At the r2SCAN level, monoclinic BaAl₂GeO₆ (space group C2/c, no. 15) shows a formation energy per atom of -2.86 eV per atom. According to r2SCAN, orthorhombic Mg₅Pd₆Au (space group Immm, no. 71) has a volume-normalised absorption cross-section of a small spherical particle in water over 400–700 nm of 26 μm²/μm³ and a volume-normalised absorption cross-section of a small spherical particle in water over 700–1350 nm of 4.4 μm²/μm³. According to r²SCAN shifted to the HSE06 gap, tetragonal LiCu₂AsS₄ (space group I4̄2m, no. 121) has a n(0) of 2.77, an ε∞ of 7.66, a RI at 589 nm of 3.46, a long-wavelength refractive-index anisotropy of 0.191, a birefringence at a wavelength of 589 nm of 0.440 and a direct absorption edge (α = 1 μm⁻¹) of 1.81 eV. According to r²SCAN+rVV10, orthorhombic Fr₂MgSe₂ (space group Ibam, no. 72) has a number of 4p electrons per selenium atom in filled states of 5.4 and an occupied Se 4p band centre relative to the VBM of -1.04 eV.